GGA-PBEsol predicts that Rh (Fm-3m) (in hydrostatic tension) (remark: past the first instability in r2SCAN) has a hydrostatic tensile stress (at 10% mean linear strain) of 40.0 GPa, a hydrostatic tensile stress (at 12% mean linear strain) of 41.1 GPa, a hydrostatic tensile stress (at 14% mean linear strain) of 41.2 GPa, a hydrostatic tensile stress (at 16% mean linear strain) of 40.4 GPa and a hydrostatic tensile stress (at 18% mean linear strain) of 39.2 GPa.
r²SCAN gives cubic Ir (#225) (under hydrostatic tension) a hydrostatic tensile stress (at 0.8% mean linear strain) of 8.51 GPa, a hydrostatic tensile stress (at 2% mean linear strain) of 19.3 GPa, a hydrostatic tensile stress (at 4% mean linear strain) of 32.9 GPa and a hydrostatic tensile stress (at 6% mean linear strain) of 42.1 GPa.
GGA-PBEsol gives hexagonal SiC (#186) (4H phase, isotropic tensile stress) a hydrostatic tensile stress (at 12% mean linear strain) of 37.6 GPa, a hydrostatic tensile stress (at 14% mean linear strain) of 38.7 GPa, a hydrostatic tensile stress (at 16% mean linear strain) of 38.9 GPa, a hydrostatic tensile stress (at 18% mean linear strain) of 38.6 GPa and a hydrostatic tensile stress (at 20% mean linear strain) of 37.8 GPa.
GGA-PBEsol gives cubic Al (#225) (under hydrostatic tension) a hydrostatic tensile stress (at 12% mean linear strain) of 12.4 GPa, a hydrostatic tensile stress (at 14% mean linear strain) of 12.6 GPa, a hydrostatic tensile stress (at 16% mean linear strain) of 12.5 GPa, a hydrostatic tensile stress (at 18% mean linear strain) of 12.4 GPa and a hydrostatic tensile stress (at 20% mean linear strain) of 12.1 GPa.
r²SCAN predicts that cubic C (#227) (under hydrostatic tension) has a hydrostatic tensile stress (at 0.8% mean linear strain) of 10.3 GPa, a hydrostatic tensile stress (at 2% mean linear strain) of 24.0 GPa, a hydrostatic tensile stress (at 4% mean linear strain) of 42.6 GPa, a hydrostatic tensile stress (at 6% mean linear strain) of 56.8 GPa, a hydrostatic tensile stress (at 8% mean linear strain) of 67.3 GPa and a hydrostatic tensile stress (at 10% mean linear strain) of 74.8 GPa.
GGA-PBEsol gives RuAl (Pm-3m) (in hydrostatic tension) a hydrostatic tensile stress (at 0.8% mean linear strain) of 4.98 GPa, a hydrostatic tensile stress (at 2% mean linear strain) of 11.4 GPa, a hydrostatic tensile stress (at 4% mean linear strain) of 19.9 GPa, a hydrostatic tensile stress (at 6% mean linear strain) of 26.0 GPa, a hydrostatic tensile stress (at 8% mean linear strain) of 30.3 GPa and a hydrostatic tensile stress (at 10% mean linear strain) of 33.1 GPa.
GGA-PBEsol gives cubic W (#229) (under hydrostatic tension) a hydrostatic tensile stress (at 0.8% mean linear strain) of 7.36 GPa, a hydrostatic tensile stress (at 2% mean linear strain) of 17.0 GPa, a hydrostatic tensile stress (at 4% mean linear strain) of 29.8 GPa, a hydrostatic tensile stress (at 6% mean linear strain) of 39.1 GPa, a hydrostatic tensile stress (at 8% mean linear strain) of 45.7 GPa and a hydrostatic tensile stress (at 10% mean linear strain) of 50.1 GPa.
r²SCAN predicts that rhombohedral Al2O3 (#167) (corundum structure, under hydrostatic tension) (remark: past the first instability in r2SCAN) has a hydrostatic tensile stress (at 10% mean linear strain) of 41.5 GPa, a hydrostatic tensile stress (at 11% mean linear strain) of 42.5 GPa, a hydrostatic tensile stress (at 12% mean linear strain) of 42.9 GPa, a hydrostatic tensile stress (at 13% mean linear strain) of 42.5 GPa and a hydrostatic tensile stress (at 14% mean linear strain) of 40.6 GPa.